DFT results

low-density amorphous InGaZnO4 (5.24 g/cm³), O atom (neighbours Ga at 1.87 Å (which has 4 O), In at 2.02 Å (4 O), Zn at 2.17 Å (4 O); 1.84 Å from the defect) at an O vacancy (charge +2; the missing O was bonded to 1 In, 2 Ga and 1 Zn; nearest metals Ga at 1.9 Å, Ga at 2.0 Å, Zn at 2.1 Å, In at 2.5 Å and Zn at 3.7 Å) / r²SCAN ΔSCF (remark: not checked against measurements; a learned potential made the glass; includes a lasting rearrangement of the glass; without the cell's charged background, about 0.2 eV higher per unit of positive charge) / O 1s chemical shift in binding energy, referenced to the average of all O sites in the defect-free film -0.10 eV
FeI2(CO)2⁻ + CO channel of dissociative attachment to FeI2(CO)3 in the gas phase / r²SCAN-D4//ωB97X-D3(BJ) (remark: not checked against measurements; a ground state's spin is unsure) / thermochemical reaction threshold ΔE(0 K) -2.37 eV
ion-pair production in the gas phase (e + AlH3(OH2) → H2O⁺ + AlH3⁻ + e) / r²SCAN-D4//ωB97X-D3(BJ) (remark: not checked against measurements) / thermochemical reaction threshold ΔE(0 K) 12.60 eV
van der Waals stack of 5 MoS2 sheets in the order AbA, BcB, AbA, CaC, AbA, stacking notation starts at the bottom, capitals mark anions / HSE06 on r²SCAN+rVV10 geometries (remark: not checked against measurements) / E_CBM(K) − E_vac (top side) -4.268 eV / fraction of the CBM probability density in layer 1 from the bottom 0.00 % / fraction of the CBM probability density in layer 2 from the bottom 0.00 % / fraction of the CBM probability density in layer 3 from the bottom 0.00 % / fraction of the CBM probability density in layer 4 from the bottom 100 % / fraction of the CBM probability density in layer 5 from the bottom 0.00 %
Ni(CH2CCH2)Cp adsorbed on Ni-terminated δ-Ni2Si(100) (axes b < a < c) / rev-vdW-DF2 / minimum bond length from adsorbed-species nickel to surface silicon 2.27 Å / shortest adsorbate-surface Ni-Ni bond length 2.52 Å / minimum bond length from adsorbed-species carbon to surface nickel 2.00 Å / length of the longest Ni-C bond within the adsorbed species 2.03 Å / longest C-C bond length in the adsorbate 1.51 Å
first transition state in the aqueous oxidation of the Si-Si bond of Si(SiH3)(SnH3)(OH)-SiH3 (a cluster model of SiGeSn) by peracetic acid, 3 further explicit waters, etchant at 1 mol/L, multistep oxidation; at this point: Si-O forms and 2 H transfers / B3LYP-D4/C-PCM / Si–Si distance to the leaving group 2.350 Å / absolute value of the imaginary frequency 114 cm⁻¹ / Si···O distance for the bond being formed 2.093 Å / bond angle between the attacking and departing groups 85 deg
freestanding (110)-oriented tetragonal HfO2 (P42/nmc) thin film with a thickness of 6 cation layers, Miller indices referred to a 3.6 × 3.6 × 5.2 Å cell, 2 HCl adsorbed per 26 Å² surface cell on each side / HSE06 on r²SCAN+rVV10 geometries (remark: not checked against measurements; it may have no barrier to the lower form; sensitive to the arrangement of H; only metastable) / absolute vacuum-level difference between the two surfaces 0.00 eV
amorphous In-Ga-Zn oxide (In:Ga:Zn = 1:1:4), Ga atom (bonded to 4 O; 3.77 Å from the defect) at interstitial H (charge -1; as a hydroxyl; nearest metals Zn at 2.3 Å, In at 2.6 Å, Ga at 2.7 Å, In at 2.8 Å and Ga at 2.8 Å) / LAK on r²SCAN geometries (remark: such values missed their lab check; a learned potential made the glass; it may ionize in a larger cell; metals trap two of the electrons, and in HSE06 such forms are almost never as stable as charge +1; the sign means little, as η is near 1) / ⁷¹Ga quadrupole coupling constant (C_Q) -14.1 MHz
an isolated pair of neutral In and Pt atoms, lowest electronic state found / scalar-relativistic r²SCAN / excitation energy from the lowest to the next electron configuration found at 0.4 Å 0.38 eV / excitation energy from the lowest to the next electron configuration found at 0.45 Å 0.85 eV / excitation energy from the lowest to the next electron configuration found at 0.5 Å 0.83 eV / excitation energy from the lowest to the next electron configuration found at 1 Å 0.15 eV / excitation energy from the lowest to the next electron configuration found at 1.1 Å 0.26 eV / excitation energy from the lowest to the next electron configuration found at 1.2 Å 0.76 eV
additional Cu atom in carbon-doped oxide (SiCOH) with one methyl per Si atom, averaged over cells with only the lowest-energy site of each counted / PBEsol on r²SCAN geometries (remark: not checked against measurements; the glass is a bond-switching model) / (+/-) charge transition level above the VBM 3.41 eV
zinc- and molybdenum-codoped wurtzite GaN, with 12.5% and 4.17% of cation sites occupied, respectively, zero stress, one Ga40Zn6Mo2N48 special quasirandom structure (SQS) / DFT-LDA (remark: not checked against measurements; the gap is narrow, which makes responses unsure) / ε⊥^S (static, E ⊥ c) 11.68 / static dielectric constant along c at fixed strain 13.76
the first transition state in the aqueous cleavage of the Zr-N bond of Zr(OH)3-NHZr(OH)3 (a cluster model of the oxidised surface of a nitride of Zr) by H3PO4, 3 further explicit waters, etchant at 1 mol/L, a path on which the metal first binds the new group; at this point: Zr-O forms / ωB97M-V/SMD//B3LYP-D4 / Wiberg index of the scissile Zr–N bond to the leaving group 0.54 / q_IAO(central Zr) 1.80 e / IAO partial charge of the leaving nitrogen atom -0.99 e / Wiberg bond index (WBI) for the incipient Zr–O bond 0.05